Simulation summary

Compound & Space group & System & Functional & Remark & Result \\
\hline
CaCo4As2 & P42/mnm & (001) surface, 9.0 Å film & HISS & - & mean density of states in a window of roughly ±0.2 eV centred on E$_{F}$ 0.058 states/eV per atom; spin polarization ratio near the Fermi energy 99.82 % \\
IrNi$_{5}$Zn$_{6}$(010) surface & #65 & film thickness 12.2 Å & HSE12s & - & mean density of states in a window of roughly ±0.2 eV centred on E$_{F}$ 0.329 states/eV per atom \\
Ti$_{3}$Cu$_{4}$Ge$_{2}$(10$\bar{1}$0) surface & #189 & film thickness 10.6 Å & HISS & - & mean density of states in a window of roughly ±0.2 eV centred on E$_{F}$ 0.351 states/eV per atom \\
Ta$_{5}$Mo$_{2}$(001) surface & #12 & film thickness 7.2 Å & r²SCAN & - & mean density of states in a window of roughly ±0.2 eV centred on E$_{F}$ 1.021 states/eV per atom \\
UBi2 & P4/nmm & (100) surface, 11.0 Å film & DFT-LDA & not the ground state & mean density of states in a window of roughly ±0.2 eV centred on E$_{F}$ 3.417 states/eV per atom; spin polarization ratio near the Fermi energy 84.91 %; maximum spin magnetic moment on a single atom 2.276 μ_B \\
Pd$_{5}$CuIn$_{4}$(110) surface & #123 & film thickness 6.8 Å & SOGGA & doubtful & mean density of states in a window of roughly ±0.2 eV centred on E$_{F}$ 0.446 states/eV per atom \\
Rh$_{3}$Zn$_{2}$Al(010) surface & #65 & film thickness 6.3 Å & HSE & - & mean density of states in a window of roughly ±0.2 eV centred on E$_{F}$ 0.362 states/eV per atom \\
TiIrZn2 & P21/m & - & GGA-PBEsol & - & mean density of states in a window of roughly ±0.2 eV centred on E$_{F}$ 0.406 states/eV per atom \\